Task: estimate the r²SCAN+rVV10 result for the etch step *GeF2 + *O + HF(g) + HF(g) → *GeF2-F + *O-H + HF(g) (HF splitting its H-F bond over GeF2 and O, with a second HF as the proton's relay) on fluorinated rutile GeO2(110) with 5.6 terminal and 5.6 bridging F per nm² (at a site with one Ge that starts bonded to O at 1.84, O at 1.84, O at 1.86, O at 1.86, F at 1.92 and F at 1.92 Å, 1.07 nm² cell) (remark: sensitive to the slab's thickness; charges from the smooth valence density).
Answer: AIM atomic charge of the reacting Ge at the TS geometry 2.55 e and AIM atomic charge of the reacting O at the TS geometry -1.27 e

Q: What does r²SCAN+rVV10 give for a gain peak (mostly the twist of CH2 bonded to C and Ir) in the infrared difference spectrum (after less before, reacting groups only, field normal to the surface, 20 cm-1 line width) of the step Pt(MeCp)Me3 → C9H15Pt* + H* (Pt(MeCp)Me3 dissociates at a C-H bond of the ring's methyl) on Ir(111) with fcc-site O at one-quarter-monolayer coverage in a (2×2) arrangement (1.0 nm² cell) (remark: not checked against measurements; the product may have lower forms)?
A: The per-cell gain in infrared absorption intensity, given as that of one equally tall line is 1.0 km/mol.